Computed values

Within r2SCAN, Zr(PO<sub>4</sub>)F (#15) is found to have a strongest infrared line of 1023 cm-1, a strongest infrared line's intensity of 2183 km/mol, a total infrared intensity of 7947 km/mol and a highest polar longitudinal frequency of 1211 cm-1.
Within r2SCAN+rVV10, β-GeS<sub>2</sub> (evaluated at temperature T = 300 K) is found to have a lattice thermal conductivity (a) of 1.6 W/(m K), a lattice thermal conductivity (b) of 1.6 W/(m K) and a lattice thermal conductivity (c) of 0.52 W/(m K).
cubic YOF (#216) (evaluated at temperature T = 300 K) was studied in r2SCAN, where its median free path (heat carriers) equals 22 nm, its median speed (heat carriers) equals 3.8 km/s and its median lifetime (heat carriers) equals 5.8 ps.
Within r2SCAN, Al<sub>8</sub>SiO<sub>14</sub> (#26) is found to have a static dielectric constant of 6.